Relaxed structures from a DFT study of the reaction Si-H* + BEt3 → Si-BEt2* + C2H6 (ligand exchange on a hydrogen-ended surface) on Si(100)-(2×1), with one H on each dimer atom

They can include metastable forms, forms that only their symmetry keeps from distorting, and reference structures, such as a clean host or a free molecule. Many lattices were held, and may come from another functional. Learned potentials proposed many of the starting structures, and made any amorphous part.

A slab (1 B, 4 C, 33 H and 56 Si atoms), relaxed in r2SCAN+rVV10 with the first 32 atoms held:
94
Lattice="10.8715 0 0 0 10.8715 0 0 0 27.5" pbc="T T F"
H 0.806 0.806 6.006
H 6.239 0.804 6
H 1.912 1.912 6.006
H 7.35 1.914 6
H 3.524 3.524 6.006
H 8.957 3.522 6
H 4.63 4.63 6.006
H 10.068 4.632 6
H 0.804 6.239 6
H 6.242 6.242 6.006
H 7.348 7.348 6.006
H 1.914 7.35 6
H 3.522 8.957 6
H 8.959 8.959 6.006
H 4.632 10.068 6
H 10.066 10.066 6.006
Si 0 0 6.928
Si 5.436 0 6.928
Si 2.718 2.718 6.928
Si 8.154 2.718 6.928
Si 0 5.436 6.928
Si 5.436 5.436 6.928
Si 2.718 8.154 6.928
Si 8.154 8.154 6.928
Si 4.077 1.359 8.287
Si 9.513 1.359 8.287
Si 1.359 4.077 8.287
Si 6.795 4.077 8.287
Si 4.077 6.795 8.287
Si 9.513 6.795 8.287
Si 1.359 9.513 8.287
Si 6.795 9.513 8.287
Si 8.131 0.022 9.643
Si 5.462 2.692 9.641
Si 10.848 2.742 9.642
Si 8.177 5.413 9.643
Si 2.694 5.46 9.64
Si 0.021 8.132 9.641
Si 5.414 8.177 9.643
Si 2.744 10.848 9.643
Si 1.358 1.357 10.91
Si 4.078 4.075 10.907
Si 6.798 6.797 10.917
Si 9.511 9.513 10.918
Si 6.798 1.358 11.085
Si 9.508 4.074 11.083
Si 1.356 6.796 11.078
Si 4.084 9.515 11.084
Si 10.869 0.005 12.227
Si 2.719 2.717 12.219
Si 5.435 5.433 12.222
Si 8.154 8.156 12.239
Si 8.157 2.711 12.489
Si 10.865 5.438 12.477
Si 2.715 8.158 12.473
Si 5.448 10.869 12.493
Si 9.583 1.262 13.73
Si 3.999 1.435 13.713
Si 1.433 4.002 13.703
Si 6.711 4.148 13.718
Si 4.151 6.721 13.704
Si 9.434 6.871 13.729
Si 6.894 9.442 13.747
Si 1.277 9.589 13.711
Si 2.21 0.505 14.927
Si 0.513 2.211 14.92
Si 4.904 3.239 14.927
Si 3.211 4.942 14.921
Si 7.637 5.934 14.937
Si 5.934 7.642 14.932
Si 10.368 8.663 14.941
Si 8.667 10.379 15.026
H 7.529 2.145 16.145
H 2.586 0.132 16.324
H 0.176 2.603 16.322
H 5.242 2.878 16.333
H 2.836 5.317 16.317
H 8.007 5.545 16.331
H 5.526 7.998 16.325
H 10.808 8.26 16.309
B 8.015 0.12 16.861
H 8.08 8.098 17.016
C 7.918 1.668 17.059
H 8.973 1.998 17.059
H 6.463 9.94 17.744
C 8.122 8.576 17.999
C 7.551 9.99 17.96
C 7.207 2.214 18.297
H 7.176 3.307 18.29
H 9.173 8.587 18.301
H 6.175 1.857 18.357
H 7.58 7.932 18.697
H 7.592 10.452 18.955
H 7.713 1.904 19.215

A slab (1 B, 4 C, 33 H and 56 Si atoms), relaxed in r2SCAN+rVV10 with the first 32 atoms held:
94
Lattice="10.8715 0 0 0 10.8715 0 0 0 27.5" pbc="T T F"
H 0.806 0.806 6.005
H 6.239 0.804 6
H 1.912 1.912 6.005
H 7.35 1.914 6
H 3.524 3.524 6.005
H 8.957 3.522 6
H 4.63 4.63 6.005
H 10.068 4.632 6
H 0.804 6.239 6
H 6.242 6.242 6.005
H 7.348 7.348 6.005
H 1.914 7.35 6
H 3.522 8.957 6
H 8.959 8.959 6.005
H 4.632 10.068 6
H 10.066 10.066 6.005
Si 0 0 6.928
Si 5.436 0 6.928
Si 2.718 2.718 6.928
Si 8.154 2.718 6.928
Si 0 5.436 6.928
Si 5.436 5.436 6.928
Si 2.718 8.154 6.928
Si 8.154 8.154 6.928
Si 4.077 1.359 8.287
Si 9.513 1.359 8.287
Si 1.359 4.077 8.287
Si 6.795 4.077 8.287
Si 4.077 6.795 8.287
Si 9.513 6.795 8.287
Si 1.359 9.513 8.287
Si 6.795 9.513 8.287
Si 8.13 0.024 9.643
Si 5.459 2.695 9.643
Si 10.847 2.741 9.641
Si 8.177 5.409 9.641
Si 2.695 5.459 9.642
Si 0.023 8.131 9.641
Si 5.414 8.178 9.64
Si 2.742 10.849 9.639
Si 1.36 1.36 10.91
Si 4.076 4.077 10.916
Si 6.795 6.793 10.91
Si 9.513 9.512 10.913
Si 6.794 1.361 11.085
Si 9.505 4.069 11.084
Si 1.358 6.795 11.079
Si 4.083 9.52 11.077
Si 0.003 0.001 12.224
Si 2.715 2.717 12.228
Si 5.437 5.438 12.228
Si 8.151 8.154 12.223
Si 5.439 0.004 12.487
Si 8.151 2.71 12.499
Si 10.863 5.433 12.472
Si 2.723 8.161 12.467
Si 9.587 1.256 13.729
Si 3.999 1.442 13.729
Si 1.42 3.998 13.71
Si 6.713 4.158 13.731
Si 4.153 6.732 13.708
Si 9.435 6.87 13.71
Si 6.887 9.444 13.718
Si 1.292 9.592 13.706
Si 2.21 0.506 14.939
Si 0.502 2.206 14.937
Si 4.892 3.263 14.933
Si 3.196 4.957 14.914
Si 7.644 5.955 14.937
Si 5.941 7.659 14.931
Si 10.382 8.653 14.914
Si 8.667 10.337 14.986
H 2.587 0.125 16.335
H 0.132 2.588 16.334
H 2.825 5.331 16.312
H 8.023 5.584 16.334
H 5.565 8.034 16.329
H 10.79 8.251 16.294
H 5.21 2.945 16.353
H 6.088 0.383 16.457
H 7.094 1.771 16.638
B 8.249 0.085 16.869
C 6.879 0.786 17.104
H 10.339 10.651 17.619
H 8.869 8.577 17.931
C 9.312 10.733 17.992
C 6.358 1.006 18.524
H 5.503 1.688 18.533
C 8.915 9.393 18.66
H 9.299 0.651 18.753
H 6.027 0.064 18.969
H 7.938 9.462 19.143
H 7.126 1.428 19.178
H 9.648 9.11 19.42
